At the DFT (PBEsol) level, Ru60Si15O25 with an amorphous structure (melt-and-quench method) (remark: its elements have begun to separate, so it may depend on the cell's size; not fully relaxed; a learned potential made the glass) shows a DOS(E_F) of 0.69 states/(eV atom).

According to r2SCAN meta-GGA, a free-standing (100) slab, 1.75 nm thick, of cubic CoSi in #198 (thickness 32 atomic layers, each face terminated by Co and Si and cut 0.87 Å above the subsurface Co/Si layer, ordered O adatoms on the top face only, areal density 5.2 nm⁻²) (remark: magnetic here, unlike the bulk, perhaps spuriously) has a N(E_F) per atom of the conductor of 0.254 states/(eV atom).

At the r2SCAN meta-GGA level, a free-standing wire, 1.19 nm across and running along [0001], of trigonal Ni2Al3 in #164 (40 atoms per unit cell, composition Al24Ni16) shows a Fermi-level DOS per atom of 0.499 states/(eV atom).

At the PBEsol on rescaled r²SCAN geometries level, a free-standing (001) slab, 2.88 nm thick, of tetragonal Al3Hf in #139 (D0₂₂ structure, 13 atomic layers, Al-terminated on both faces) shows a Fermi-level DOS per atom of 0.347 states/(eV atom).

At the RPBE on rescaled r²SCAN geometries level, a free-standing 0.85 nm diameter [2-1-10] nanowire of Al3Ir in P63/mmc (16 atoms per repeat, as Al12Ir4) (remark: partly reconstructed from the ideal cut) shows a Fermi-level DOS per atom of 0.402 states/(eV atom).

At the RPBE on rescaled r²SCAN geometries level, a free-standing wire, 0.92 nm across and running along [100], of orthorhombic HfSi2 in #63 (15 atoms per unit cell, composition Hf5Si10) (remark: partly reconstructed from the ideal cut; its moments gain little, and may vanish with more k-points) shows a Fermi-level DOS per atom of 0.492 states/(eV atom).

At the r²SCAN on PBEsol geometries level, randomly distributed substitutional Nb on Ir sites in cubic Ir in #225 (defect-to-lattice-site ratio 2.9:100) shows a Fermi-level DOS per atom of 0.83 states/(eV atom).